Relaxed structures from a DFT study of Fe on Ga's site at the As core of the Frank partial of vacancy type in GaAs (F-43m)

They can include metastable forms and reference structures, such as a clean host or a free molecule. Learned potentials proposed many of the starting structures, and made any amorphous part.

The defect in the dipole's cell (As308FeGa307, net moment 5 μB), relaxed in r2SCAN:
616
Lattice="21.3215 -21.2769 -1.8854 20.0624 21.2769 1.9412 0 0 16.0337" pbc="T T T"
As 23.969 -11.874 0.05
Ga 26.288 -11.041 0.028
As 26.292 -8.583 0.032
Ga 28.539 -7.616 0.007
As 33.07 -7.456 0.031
Ga 7.862 -6.641 0.044
As 28.514 -5.207 0.022
Ga 24.011 -4.543 0.041
As 7.914 -4.171 0.031
Ga 30.557 -3.882 0.035
As 35.28 -3.736 0.049
Ga 10.278 -3.618 -0.032
Ga 3.352 -2.955 0.03
As 24.104 -2.109 0.039
Ga 29.545 -1.699 0.035
Ga 26.367 -1.224 0.022
As 3.496 -0.47 0.042
As 37.71 -0.355 0.048
As 19.104 -18.342 0.091
Ga 21.491 -17.579 0.093
As 21.582 -15.117 0.072
Ga 23.939 -14.338 0.06
Ga 16.945 -14.101 0.077
As 17 -11.636 0.07
Ga 19.346 -10.948 0.065
Ga 12.428 -10.402 0.078
As 19.379 -8.498 0.062
As 12.445 -7.947 0.089
Ga 21.701 -7.754 0.052
Ga 14.814 -7.389 0.059
Ga 35.274 -6.263 0.051
As 21.71 -5.308 0.053
As 14.848 -4.958 0.061
Ga 17.194 -4.327 0.067
Ga 37.639 -2.852 0.055
As 17.248 -1.909 0.089
Ga 19.562 -1.172 0.068
Ga 12.704 -0.596 0.095
Ga 14.958 2.116 0.216
As 12.603 1.735 0.87
Ga 9.472 7.568 1.785
As 7.359 6.184 1.938
As 14.093 7.654 1.923
As 9.533 10.027 1.875
As 16.306 11.025 1.949
Ga 11.685 11.332 1.911
Ga 27.459 -14.29 2.034
As 27.474 -11.788 2.04
Ga 29.687 -10.624 2.014
As 29.762 -8.161 2.031
Ga 25.152 -7.767 2.039
Ga 31.894 -6.785 2.04
As 25.153 -5.316 2.042
Ga 27.412 -4.387 2.026
As 31.89 -4.275 2.04
As 4.503 -3.835 2.032
Ga 6.894 -3.168 2.034
Ga 34.056 -2.936 2.047
As 27.73 -1.956 2.03
Ga 22.997 -1.248 2.048
As 7.172 -0.653 2.023
As 34.066 -0.306 2.04
Ga 4.812 0.318 2.021
Ga 31.874 0.994 2.03
As 22.991 1.18 2.045
Ga 25.298 1.955 2.033
As 4.968 2.819 2.01
As 32.156 3.477 2.021
Ga 7.375 3.607 2.017
Ga 34.54 4.032 2.023
As 25.301 4.362 2.024
As 18.539 4.525 2.043
Ga 27.646 4.929 2.02
Ga 20.827 5.307 2.026
As 34.65 6.519 2.013
As 27.724 7.362 2.005
As 20.847 7.747 1.993
Ga 30.102 7.865 2.007
Ga 23.162 8.487 1.994
Ga 16.338 8.583 1.962
As 30.122 10.323 2
As 23.17 10.934 2.006
Ga 25.517 11.602 1.988
Ga 18.613 11.863 1.969
As 25.558 14.051 1.979
As 18.638 14.321 1.955
Ga 20.978 15.108 1.97
As 21.043 17.568 1.957
As 22.679 -18.407 2.102
Ga 17.936 -17.49 2.094
As 25.117 -15.147 2.067
As 18.061 -15.011 2.081
Ga 20.422 -14.277 2.077
As 20.479 -11.814 2.068
As 13.546 -11.335 2.071
Ga 22.815 -11.045 2.056
Ga 15.898 -10.715 2.074
As 22.842 -8.587 2.053
As 15.923 -8.265 2.074
As 8.957 -7.566 2.055
Ga 18.27 -7.622 2.067
Ga 11.307 -6.963 2.064
As 18.296 -5.185 2.071
As 11.324 -4.479 2.07
Ga 20.61 -4.453 2.06
Ga 13.734 -4.114 2.067
As 20.691 -2.017 2.062
As 13.709 -1.719 2.075
Ga 16.086 -1.075 2.081
Ga 38.95 0.454 2.051
As 16.259 1.316 2.092
Ga 18.525 2.095 2.062
Ga 13.995 5.26 2.126
As 11.571 4.745 2.536
As 12.747 1.498 3.386
As 10.849 6.883 3.662
Ga 12.897 8.278 3.905
As 12.89 10.711 3.923
As 15.148 14.249 3.943
As 17.502 17.598 3.948
As 19.968 20.877 3.948
Ga 26.275 -11.04 4.045
As 26.283 -8.581 4.046
As 12.448 -7.936 4.045
Ga 28.515 -7.583 4.027
As 33.075 -7.469 4.042
As 28.5 -5.185 4.038
Ga 24.015 -4.545 4.049
Ga 30.555 -3.879 4.041
As 35.28 -3.737 4.049
Ga 3.353 -2.959 4.028
Ga 29.543 -1.697 4.017
Ga 26.37 -1.229 4.045
As 3.501 -0.475 4
Ga 1.162 0.397 3.996
As 30.534 0.5 4.038
Ga 35.359 0.515 4.036
As 26.4 1.151 4.046
Ga 21.862 2.02 4.049
Ga 15.044 2.111 4.027
As 8.554 2.613 4.045
As 35.616 3.048 4.032
Ga 3.748 3.652 3.996
As 28.736 4.119 4.043
As 21.916 4.454 4.037
Ga 31.123 4.481 4.038
Ga 24.221 5.196 4.043
Ga 17.435 5.346 4.046
As 31.21 6.939 4.017
Ga 33.574 7.482 4.02
As 24.27 7.626 4.001
As 17.439 7.78 3.986
Ga 26.61 8.278 3.988
Ga 19.735 8.594 3.998
As 26.637 10.712 3.987
As 19.775 11.046 3.974
Ga 29.012 11.251 4
Ga 15.13 11.771 3.951
Fe 22.077 11.801 3.986
As 22.114 14.232 3.97
Ga 24.463 14.967 3.983
Ga 17.467 15.128 3.956
Ga 19.87 18.4 3.957
As 19.106 -18.344 4.102
Ga 21.493 -17.583 4.107
As 21.58 -15.119 4.085
Ga 23.936 -14.342 4.074
Ga 16.943 -14.106 4.082
As 23.961 -11.877 4.063
As 17 -11.641 4.075
Ga 19.347 -10.95 4.072
Ga 12.435 -10.39 4.06
As 19.381 -8.5 4.069
Ga 21.704 -7.755 4.06
Ga 14.813 -7.369 4.084
Ga 7.854 -6.637 4.059
Ga 35.275 -6.265 4.056
As 21.713 -5.31 4.061
As 14.839 -4.933 4.094
Ga 17.19 -4.324 4.076
As 7.899 -4.164 4.063
Ga 37.638 -2.851 4.062
As 24.106 -2.112 4.053
As 17.248 -1.905 4.066
Ga 19.562 -1.166 4.056
Ga 12.709 -0.787 4.135
As 37.708 -0.354 4.053
Ga 8.247 0.111 4.147
As 19.564 1.265 4.091
As 15.172 4.505 4.087
Ga 10.268 -3.642 4.176
Ga 11.028 3.091 4.25
As 10.353 -1.223 4.815
Ga 28.614 1.829 4.8
Ga 9.558 7.326 5.786
As 9.598 9.876 5.832
As 7.347 6.146 5.901
As 13.994 7.523 5.938
Ga 11.685 11.31 5.925
Ga 27.493 -14.311 6.047
As 27.489 -11.805 6.036
Ga 29.716 -10.668 5.957
As 29.774 -8.189 6.004
Ga 31.892 -6.783 6.038
Ga 27.411 -4.378 6.046
As 31.889 -4.269 6.046
As 4.468 -3.85 6.041
As 27.748 -1.95 6.046
As 34.126 -0.337 6.049
Ga 4.665 0.339 6.03
Ga 31.934 0.873 6.039
Ga 25.224 1.914 6.039
As 4.951 2.821 5.999
As 32.153 3.413 6.03
Ga 7.375 3.599 6.018
Ga 34.525 4.022 6.034
As 25.343 4.343 6.028
Ga 27.672 5.063 6.025
Ga 20.81 5.296 6.042
As 34.648 6.511 6.026
As 27.71 7.46 6.012
As 20.86 7.738 5.997
Ga 30.105 7.885 6.015
Ga 16.249 8.515 5.98
Ga 23.172 8.487 6.007
As 30.131 10.338 6.007
As 23.173 10.93 5.966
As 16.281 10.978 5.961
Ga 25.524 11.582 6
Ga 18.592 11.84 5.969
As 25.558 14.037 5.989
As 18.628 14.305 5.962
Ga 20.971 15.098 5.966
As 21.042 17.562 5.963
As 22.69 -18.406 6.114
Ga 17.934 -17.49 6.102
As 25.136 -15.148 6.075
As 18.058 -15.01 6.09
Ga 20.418 -14.276 6.086
As 20.477 -11.813 6.077
As 13.536 -11.314 6.077
Ga 22.811 -11.042 6.067
Ga 15.897 -10.729 6.079
As 22.84 -8.584 6.064
As 15.924 -8.284 6.076
Ga 25.149 -7.762 6.052
As 8.972 -7.572 6.061
Ga 18.268 -7.627 6.075
Ga 11.357 -7.091 6.077
As 25.153 -5.311 6.054
As 18.292 -5.192 6.077
As 11.411 -4.663 6.084
Ga 20.605 -4.459 6.065
Ga 13.746 -4.011 6.101
Ga 6.835 -3.167 6.064
Ga 34.071 -2.951 6.054
As 20.663 -2.025 6.067
As 13.857 -1.567 6.142
Ga 22.974 -1.259 6.055
Ga 16.207 -1.033 6.088
As 6.923 -0.637 6.084
Ga 38.959 0.452 6.059
As 22.945 1.168 6.051
As 16.059 1.37 6.134
Ga 18.391 2.11 6.08
As 18.51 4.536 6.07
Ga 13.899 5.075 6.073
As 12.109 3.432 6.384
As 10.383 -1.187 7.342
Ga 28.614 1.831 7.273
As 10.705 6.862 7.843
Ga 12.831 8.2 7.936
As 12.875 10.662 7.934
Ga 26.288 -11.041 8.045
As 26.292 -8.583 8.049
Ga 28.539 -7.616 8.024
As 33.07 -7.456 8.048
As 28.513 -5.207 8.039
As 7.915 -4.17 8.048
Ga 10.278 -3.617 7.985
Ga 3.353 -2.956 8.046
Ga 26.367 -1.224 8.038
Ga 8.334 0.207 7.963
Ga 1.16 0.398 8.035
As 30.533 0.5 8.038
As 26.4 1.156 8.034
As 8.586 2.821 8.045
As 35.616 3.044 8.039
Ga 3.768 3.652 8.005
As 28.735 4.125 8.013
As 21.923 4.451 8.04
Ga 31.124 4.482 8.018
Ga 24.227 5.19 8.015
As 31.21 6.94 8.018
Ga 33.57 7.496 8.024
As 24.271 7.62 8.016
As 17.448 7.779 7.981
Ga 26.61 8.274 8.034
Ga 19.742 8.584 7.991
As 26.638 10.706 8.014
As 19.75 11.031 7.978
Ga 29.01 11.25 8.009
Ga 15.111 11.757 7.958
Ga 22.077 11.788 7.986
As 15.142 14.243 7.951
As 22.11 14.245 7.977
Ga 24.458 14.957 7.986
Ga 17.464 15.126 7.962
As 17.503 17.598 7.955
Ga 19.876 18.402 7.966
As 19.993 20.88 7.956
As 19.104 -18.343 8.108
Ga 21.491 -17.58 8.11
As 21.582 -15.117 8.089
Ga 23.939 -14.338 8.076
Ga 16.945 -14.101 8.094
As 23.969 -11.874 8.067
As 17 -11.636 8.087
Ga 19.346 -10.948 8.081
Ga 12.429 -10.402 8.094
As 19.379 -8.498 8.079
As 12.445 -7.947 8.106
Ga 21.701 -7.754 8.069
Ga 14.814 -7.389 8.076
Ga 7.864 -6.64 8.06
Ga 35.274 -6.263 8.068
As 21.71 -5.308 8.07
As 14.848 -4.958 8.078
Ga 24.011 -4.543 8.058
Ga 17.194 -4.327 8.083
Ga 30.557 -3.882 8.051
As 35.28 -3.736 8.066
Ga 37.638 -2.852 8.072
As 24.104 -2.109 8.056
As 17.248 -1.909 8.105
Ga 29.545 -1.699 8.052
Ga 19.562 -1.172 8.085
Ga 12.704 -0.595 8.111
As 3.496 -0.471 8.059
As 37.71 -0.356 8.065
Ga 35.359 0.513 8.061
As 19.569 1.259 8.053
Ga 21.866 2.017 8.056
As 15.112 4.52 8.117
Ga 17.388 5.35 8.079
Ga 14.957 2.117 8.233
Ga 10.731 4.355 8.16
As 12.602 1.736 8.888
Ga 9.472 7.568 9.802
As 14.093 7.654 9.94
As 9.534 10.027 9.892
Ga 11.686 11.332 9.928
Ga 29.688 -10.624 10.031
As 29.762 -8.161 10.048
Ga 27.412 -4.387 10.043
As 4.504 -3.835 10.049
As 27.73 -1.956 10.047
As 7.173 -0.652 10.04
Ga 4.812 0.318 10.037
Ga 31.874 0.994 10.047
Ga 25.298 1.954 10.049
As 4.968 2.819 10.027
As 32.156 3.477 10.038
Ga 7.375 3.607 10.034
Ga 34.54 4.032 10.04
As 25.302 4.361 10.04
Ga 27.646 4.928 10.037
Ga 20.826 5.304 10.043
As 7.359 6.184 9.955
As 34.65 6.519 10.029
As 27.725 7.361 10.022
As 20.845 7.743 10.009
Ga 30.103 7.866 10.024
Ga 23.159 8.481 10.014
Ga 16.338 8.583 9.979
As 30.123 10.323 10.016
As 23.187 10.924 10
As 16.308 11.025 9.966
Ga 25.526 11.606 10.006
Ga 18.614 11.865 9.979
As 25.562 14.053 9.994
As 18.637 14.321 9.971
Ga 20.977 15.103 9.98
As 21.044 17.563 9.975
As 22.679 -18.407 10.119
Ga 17.936 -17.491 10.111
As 25.117 -15.147 10.083
As 18.061 -15.011 10.097
Ga 20.422 -14.277 10.094
Ga 27.459 -14.29 10.051
As 20.479 -11.814 10.085
As 27.474 -11.788 10.056
As 13.546 -11.335 10.088
Ga 22.815 -11.045 10.073
Ga 15.898 -10.715 10.091
As 22.842 -8.587 10.07
As 15.923 -8.265 10.091
Ga 25.152 -7.767 10.056
As 8.958 -7.566 10.072
Ga 18.27 -7.622 10.084
Ga 11.308 -6.962 10.081
Ga 31.894 -6.785 10.056
As 25.153 -5.316 10.058
As 18.296 -5.185 10.088
As 11.324 -4.479 10.086
Ga 20.61 -4.453 10.076
As 31.89 -4.275 10.056
Ga 13.733 -4.114 10.083
Ga 6.894 -3.166 10.051
Ga 34.055 -2.936 10.064
As 20.691 -2.017 10.078
As 13.709 -1.719 10.092
Ga 22.997 -1.248 10.065
Ga 16.086 -1.076 10.098
As 34.066 -0.306 10.057
Ga 38.95 0.454 10.068
As 22.991 1.179 10.061
As 16.258 1.316 10.109
Ga 18.525 2.094 10.079
As 18.539 4.524 10.06
Ga 13.995 5.26 10.143
As 11.571 4.744 10.553
As 12.746 1.498 11.403
As 10.849 6.882 11.678
Ga 12.897 8.278 11.922
As 12.892 10.711 11.94
Ga 28.515 -7.583 12.044
Ga 3.353 -2.959 12.045
Ga 29.544 -1.697 12.034
As 3.501 -0.475 12.017
Ga 1.162 0.396 12.012
Ga 15.043 2.111 12.044
As 35.616 3.047 12.049
Ga 3.748 3.652 12.012
As 31.21 6.939 12.034
Ga 33.574 7.482 12.037
As 24.272 7.623 12.018
As 17.439 7.78 12.003
Ga 26.611 8.277 12.005
Ga 19.736 8.586 12.014
As 26.641 10.711 12.004
As 19.748 11.034 11.992
Ga 29.015 11.252 12.017
Ga 15.132 11.771 11.969
Ga 22.073 11.799 12
As 15.148 14.249 11.96
As 22.119 14.254 11.989
Ga 24.473 14.969 12
Ga 17.467 15.128 11.973
As 17.502 17.597 11.965
Ga 19.871 18.398 11.974
As 19.968 20.876 11.965
As 19.106 -18.344 12.118
Ga 21.493 -17.583 12.123
As 21.58 -15.119 12.102
Ga 23.936 -14.342 12.091
Ga 16.943 -14.106 12.099
As 23.961 -11.877 12.08
As 17 -11.641 12.092
Ga 26.276 -11.04 12.061
Ga 19.346 -10.95 12.089
Ga 12.436 -10.39 12.077
As 26.283 -8.581 12.063
As 19.381 -8.5 12.086
As 12.448 -7.936 12.062
Ga 21.704 -7.755 12.076
As 33.075 -7.469 12.059
Ga 14.813 -7.369 12.101
Ga 7.857 -6.636 12.076
Ga 35.275 -6.265 12.073
As 21.713 -5.31 12.078
As 28.5 -5.185 12.055
As 14.839 -4.933 12.111
Ga 24.014 -4.545 12.066
Ga 17.19 -4.324 12.093
As 7.9 -4.163 12.08
Ga 30.555 -3.879 12.058
As 35.28 -3.737 12.066
Ga 37.638 -2.851 12.079
As 24.106 -2.112 12.07
As 17.248 -1.905 12.083
Ga 19.561 -1.166 12.073
Ga 26.37 -1.229 12.062
As 37.709 -0.354 12.07
As 30.535 0.5 12.055
Ga 35.359 0.515 12.053
As 26.4 1.151 12.063
As 19.563 1.264 12.108
Ga 21.862 2.019 12.066
As 8.554 2.613 12.062
As 28.736 4.119 12.06
As 15.171 4.504 12.104
As 21.915 4.453 12.054
Ga 31.123 4.48 12.055
Ga 24.221 5.193 12.06
Ga 17.433 5.347 12.062
Ga 10.268 -3.641 12.193
Ga 12.709 -0.787 12.152
Ga 8.247 0.111 12.165
Ga 11.028 3.091 12.268
As 10.353 -1.223 12.832
Ga 28.614 1.828 12.817
Ga 9.558 7.326 13.803
As 9.599 9.875 13.849
As 7.348 6.146 13.917
Ga 11.686 11.31 13.942
Ga 29.716 -10.668 13.974
As 29.774 -8.19 14.021
Ga 4.665 0.339 14.047
As 4.951 2.821 14.016
As 32.153 3.413 14.047
Ga 7.375 3.599 14.034
As 25.343 4.343 14.046
Ga 27.672 5.063 14.042
As 34.648 6.511 14.043
As 13.994 7.524 13.955
As 27.71 7.46 14.029
As 20.857 7.735 14.015
Ga 30.106 7.885 14.032
Ga 16.25 8.515 13.997
Ga 23.168 8.482 14.02
As 30.131 10.338 14.025
As 23.188 10.923 14.005
As 16.283 10.978 13.978
Ga 25.532 11.586 14.014
Ga 18.592 11.843 13.993
As 25.561 14.039 14.007
As 18.627 14.306 13.98
Ga 20.969 15.095 13.99
As 21.042 17.558 13.979
As 22.69 -18.405 14.131
Ga 17.934 -17.489 14.119
As 25.136 -15.148 14.092
As 18.058 -15.01 14.107
Ga 20.418 -14.276 14.103
Ga 27.493 -14.311 14.064
As 20.477 -11.813 14.094
As 27.489 -11.805 14.053
As 13.536 -11.314 14.095
Ga 22.811 -11.042 14.084
Ga 15.897 -10.729 14.096
As 22.84 -8.584 14.081
As 15.924 -8.284 14.093
Ga 25.149 -7.762 14.069
As 8.972 -7.572 14.078
Ga 18.268 -7.627 14.092
Ga 11.357 -7.091 14.094
Ga 31.892 -6.783 14.054
As 25.153 -5.311 14.071
As 18.292 -5.192 14.094
As 11.41 -4.663 14.1
Ga 20.605 -4.459 14.082
Ga 27.411 -4.378 14.063
As 31.89 -4.269 14.062
Ga 13.746 -4.011 14.117
As 4.468 -3.85 14.059
Ga 6.835 -3.167 14.081
Ga 34.071 -2.951 14.071
As 20.663 -2.025 14.084
As 27.748 -1.95 14.062
Ga 22.974 -1.259 14.072
Ga 16.207 -1.033 14.104
As 6.923 -0.637 14.1
As 34.126 -0.337 14.065
Ga 38.959 0.452 14.076
Ga 31.934 0.873 14.056
As 22.945 1.168 14.068
Ga 25.224 1.913 14.057
Ga 18.39 2.11 14.096
Ga 34.525 4.022 14.051
As 18.509 4.536 14.087
Ga 13.899 5.075 14.09
Ga 20.809 5.293 14.059
As 13.857 -1.567 14.159
As 16.059 1.369 14.151
As 12.109 3.432 14.402
Ga 28.614 1.83 15.29
As 10.382 -1.187 15.359
As 10.705 6.862 15.859
Ga 8.333 0.207 15.98
Ga 3.768 3.652 16.022
As 28.735 4.125 16.03
Ga 31.124 4.482 16.035
Ga 24.226 5.191 16.033
As 31.21 6.94 16.035
Ga 33.57 7.497 16.041
As 24.27 7.622 16.029
As 17.448 7.779 15.998
Ga 12.831 8.2 15.952
Ga 26.61 8.274 16.05
Ga 19.742 8.585 16.009
As 12.875 10.662 15.952
As 26.637 10.707 16.029
As 19.75 11.032 15.999
Ga 29.009 11.25 16.028
Ga 15.111 11.757 15.972
Ga 22.077 11.789 16.011
As 15.142 14.243 15.968
As 22.109 14.246 16
Ga 24.458 14.957 16.005
Ga 17.463 15.126 15.981
As 17.503 17.598 15.972
Ga 19.876 18.402 15.98
As 19.993 20.88 15.973
Ga 1.16 0.399 16.052
As 30.533 0.5 16.055
Ga 35.359 0.513 16.078
As 26.4 1.156 16.051
As 19.57 1.259 16.07
Ga 21.866 2.017 16.073
As 8.585 2.821 16.062
As 35.616 3.045 16.056
As 15.112 4.52 16.134
As 21.923 4.451 16.058
Ga 17.388 5.35 16.096
Ga 10.73 4.356 16.177
